LaRhSi2 (Cmcm): theory against experiment

Band gap. Calculations give 0.00 eV with DFT (LDA), 0.00 eV with HSE12s+SOC, 0.00 eV with SOGGA, 0.00 eV with r2SCAN-L, 0.00 eV with vdW-DF2, 0.00 eV with r2SCAN+rVV10, 0.00 eV with DFT-r2SCAN, 0.00 eV with vdW-DF3-opt2, 0.00 eV with DFT-HSE06, 0.00 eV with PBEsol+DMFT, 0.00 eV with DFT-PBEsol, 0.00 eV with rev-vdW-DF2 and 0.00 eV with SCAN. Experiment gives 0 eV (oC16 (CeNiSi2 type), a metal, no gap).

Superconducting temperature. Calculations give 4.3 K with DFT-r2SCAN, 4.8 K with r2SCAN, by McMillan's formula, 5 K with r2SCAN, by Allen and Dynes formula, 3.3 K with anisotropic Eliashberg theory in PBEsol and 3.2 K with isotropic Eliashberg theory in PBEsol. Experiment gives 3.42 K (oC16 (CeNiSi2 type)).